Simulation summary

r2SCAN shifted to the HSE06 gap gives AgO₆SnTe [C2/c] a calculated onset–gap separation (E_onset − E_gap) of 0.09 eV, an E_onset (direct absorption, α = 10/μm) of 2.01 eV, an α_dir(589 nm) of 26 per μm and a η_max of an ideal 0.5 μm thick solar cell (direct transitions only) of 21.9 %.